PBEsol+U predicts that NaCoF4 (Cmmm) has an elastic Debye temperature θ_D of 305.2 K.
SevenNet-l3i5 (machine-learned potential) predicts that ordered Cs0.75K0.25Br (Im-3m) has an elastic Debye temperature θ_D of 123.7 K.
rigid-ion Morse (force field) predicts that BaSrTiSnO6 (I-4) (remark: doubtful) has an elastic Debye temperature θ_D of 537.3 K.
PBEsol predicts that Na2BaCdSb2 (Pmc21) has an elastic Debye temperature θ_D of 178.9 K.
GFN1-xTB (tight binding) predicts that AlInP2 (P-4m2) has an elastic Debye temperature θ_D of 327.9 K.
PBE predicts that Hf2CN (P4/mmm) has an elastic Debye temperature θ_D of 556.6 K.
PBEsol gives In3GaAs2Sb2 (Pmm2) (remark: doubtful) an elastic Debye temperature θ_D of 223.1 K.
MACE-MPA-0+D3(BJ) (machine-learned potential) gives ordered Al0.5InGa0.5O3 (R3) an elastic Debye temperature θ_D of 541.9 K.